DFT results

Ge3C5 [P-43m] was studied in DFT-PBE, where its mean atomic volume equals 10 Å3/atom.
PbAs2O6 [P-31m] was studied in SevenNet-l3i5 (machine-learned potential), where its mean atomic volume equals 13 Å3/atom.